{"formula": "hcp Ho", "xc": "DFT-PBEsol", "remark": "4f moments left out", "spin moment of Ho [μB]": 0.00, "experimental value": "ordered moment 9.5 μB (hexagonal, for Ho, neutron diffraction)"}